Computed values

Q: What does PBE give for wurtzite InAs (No. 186)?
A: The cell parameter a is 4.368 Å, the lattice constant c is 7.175 Å, the density ρ is 5.314 g/cm3, the nearest-neighbor distance averaged over all atoms is 2.678 Å and the minimum nearest-neighbour distance for In is 2.678 Å.
In the lab, it shows a = 4.274 Å (wurtzite). In the lab, InAs (sphalerite, F-43m) shows a density of 5.71 g/cm³.